DFT results

r2SCAN+rVV10 run on unsupported 8-cation-layer slab model of the (110) surface of cubic fluorite CeO₂ (Fm-3m), bare slab, in-plane cell relaxed, areas from the unrelaxed cell (remark: the same calculation in HSE06 missed its lab check; the k-mesh can miss a band edge) finished: bulk-referenced ionization potential (average of the two surfaces) = 5.53 eV
one-shot HSE06 on r2SCAN+rVV10 orbitals and geometries run on freestanding (100)-oriented Hf₀.₅Zr₀.₅O₂ thin film 8 cation layers thick, cut from the ferroelectric orthorhombic Pca2_1 phase, polar axis [001], Hf planes alternating with Zr planes, O → 2 F substitution at a coverage of 2 per 26 Å² on each surface (remark: not checked against measurements; the k-mesh can miss a band edge) finished: IP of the P+ surface = 10.12 eV, ionisation energy at the polarisation's negative face = 10.31 eV, electron affinity (EA) on the face with positive polarisation charge = 4.45 eV, E_vac − E_CBM at the negative polar face = 4.64 eV, theoretical band gap (counting any surface states) = 5.67 eV
r2SCAN+rVV10 run on a free-standing (100) film of 8 cation layers cut from tetragonal (P42/nmc) ZrO2, indexed on a 3.6 × 3.6 × 5.2 Å cell, at +3% biaxial strain, bare (remark: not checked against measurements; the film left that phase as it relaxed, and what it became depends on the search; the k-mesh can miss a band edge) finished: mean ionization potential (IP) of the top and bottom surfaces = 6.19 eV, E_vac − E_CBM averaged over both faces = 2.00 eV, theoretical band gap (counting any surface states) = 4.19 eV
one-shot HSE06 on r2SCAN+rVV10 orbitals and geometries run on isolated slab with 6 metal-atom layers built from bulk antipolar Pbca HfO₂ in the (100) orientation, Miller indices referred to a 10.0 × 5.2 × 5.0 Å cell, 2 HCl adsorbed per 26 Å² surface cell on each side (remark: this method missed its lab check; sensitive to the arrangement of H; the k-mesh can miss a band edge) finished: bulk-referenced ionization potential (average of the two surfaces) = 9.64 eV
r2SCAN+rVV10 run on freestanding HfO₂ membrane with (-111) faces and 6 cation layers, derived from the monoclinic P21/c polymorph, unpassivated, 44 Å² surface cell containing 1 Mg_Hf and 1 oxygen vacancy, dopants mid-slab (remark: not checked against measurements; the k-mesh can miss a band edge) finished: ionisation potential referenced to the higher of the two faces' vacuum levels = 6.84 eV, ionization potential (IP) at the face with the lower vacuum level = 6.64 eV, electron affinity χ on the side with the higher vacuum level = 3.32 eV, electron affinity χ at the face with the lower vacuum level = 3.11 eV, theoretical band gap (counting any surface states) = 3.53 eV
r2SCAN+rVV10 run on substrate-free alpha-Al₂O₃ film (R-3c corundum) with (11-20) orientation and 6 layers of cations, Miller indices referred to a 4.8 × 4.8 × 13.0 Å cell, 5 H₂O adsorbed per 36 Å² surface cell on each side (remark: the same calculation in HSE06 missed its lab check; some molecules are loosely bound and turn easily; sensitive to the arrangement of H; the k-mesh can miss a band edge) finished: bulk-referenced ionization potential (average of the two surfaces) = 7.32 eV
r2SCAN+rVV10 run on freestanding HfO₂ membrane with (-111) faces and 6 cation layers, derived from the monoclinic P21/c polymorph, unpassivated, 44 Å² cell containing 2 Lu_Hf and 1 oxygen vacancy, dopants in the second cation layer from the surface (remark: not checked against measurements; the k-mesh can miss a band edge; 4f levels left out) finished: ionization potential (IP) at the face nearest the dopants = 6.34 eV, far-side ionization potential (IP) = 6.50 eV, electron affinity χ on the dopant side = 2.39 eV, depth of the conduction band minimum below the vacuum level of the far face = 2.56 eV, theoretical band gap (counting any surface states) = 3.95 eV
HSE06 on r2SCAN+rVV10 geometries run on free-standing (001)-oriented anatase TiO₂ film (I41/amd, 6 cation layers thick), bare slab, in-plane cell relaxed, areas from the unrelaxed cell (remark: this method missed its lab check; the k-mesh can miss a band edge) finished: bulk-referenced ionization potential (average of the two surfaces) = 8.18 eV
r2SCAN+rVV10 run on a free-standing (100) film of 8 cation layers cut from rock salt (Fm-3m) MgO, 2×2 cell, with 1 × (3 O replaced by 2 N) on each face per 35 Å² cell (remark: the same calculation in HSE06 missed its lab check; the k-mesh can miss a band edge) finished: bulk-referenced ionization potential (average of the two surfaces) = 6.62 eV